Computed values

[DFT-PBEsol] α-cristobalite SiO2(101) slab bearing 4.9 single silanols (≡Si-OH) per square nanometer of surface, band of the rock of CH3 bonded to Si (mixed with the antisymmetric Si-C stretch of CH3 bonded to Si; the 2nd highest in wavenumber of 3 such; 2 modes per cell) at the reacting site before the step O-SiMe3* + BCl3 → O-BCl2* + SiMe3Cl (earlier: SiMe3(NMe2) binds at O-H and loses NMe2 as HNMe2), cell area 1.6 nm² (remark: not checked against measurements): infrared intensity (per cell, field normal to the surface) = 0.3 km/mol
[rev-vdW-DF2] a-Si3N4 surface (4.3 NH2 nm⁻², 4.3 NH nm⁻²), band of the Si-N stretch of NH2 bonded to Si (the lower in wavenumber of 2 such; one mode per cell) at the reacting site after the step N-H* + HfCl4 → N-HfCl3* + HCl, cell area 1.2 nm² (remark: not checked against measurements; one small patch, and a learned potential made the glass; the product may have lower forms): infrared intensity (per cell, field normal to the surface) = 14 km/mol
[rev-vdW-DF2] bare Ru(0001), band of the rock of CH3 bonded to Ru and Si (the 2nd highest in wavenumber of 3 such; one mode per cell) at the reacting site after the step SiHMe3 → SiMe3* + H*, 1.0 nm² cell (remark: not checked against measurements; the product may have lower forms): infrared intensity (per cell, field normal to the surface) = 0.0 km/mol
[DFT-PBEsol] clean p(2×2)-reconstructed Si(100) surface with asymmetric dimers, band of the antisymmetric N-C stretch of CH3 bonded to N (the highest in wavenumber of 3 such; one mode per cell) at the reacting site after the step HfCp(NMe2)3 → Hf(C5H5)(NMe2)2* + NMe2*, cell area 1.2 nm² (remark: not checked against measurements; the product may have lower forms): infrared intensity (per cell, field normal to the surface) = 2.1 km/mol